Computed values

| Formula | Space group | Case | Functional | Remark | Result |
|---|---|---|---|---|---|
| monoclinic HfO2 | P21/c | Ti-on-Hf substitution adjacent to a native O interstitial (Ti_Hf–O_i), charge -1, spin 1/2, about C1 symmetry | r²SCAN on HSE06 geometries | this charge is never the stable one | net spin on all the Hf atoms -0.04 electrons; net spin on all the O atoms 1.04 electrons; net spin on all the Ti atoms 0.00 electrons |
| ZrHfO4 | Pc | N-on-O substitution adjacent to a N-on-O substitution (N_O–N_O), polar orthorhombic phase, Hf and Zr in alternate (001) planes, charge +1, spin 1/2, on the O site with 1 Hf and 2 Zr at a mean 2.11 Å and the O site with 1 Hf and 2 Zr at a mean 2.11 Å, about C1 symmetry | r²SCAN on HSE06 geometries | - | net spin on all the Hf atoms 0.04 electrons; net spin on all the N atoms 0.83 electrons; net spin on all the O atoms 0.09 electrons; net spin on all the Zr atoms 0.04 electrons |